First-principles data

G0W0 with the Wannier-Mott model (from r2SCAN) run on LiNbO3-type ZnSnO3 [R3c] (remark: with the binding by the Wannier-Mott model) finished: theoretical optical gap by G0W0 and the Bethe-Salpeter equation = 3.42 eV, energy of the lowest direct exciton by G0W0 and the Bethe-Salpeter equation = 3.42 eV [experiment: band gap 3.4 eV]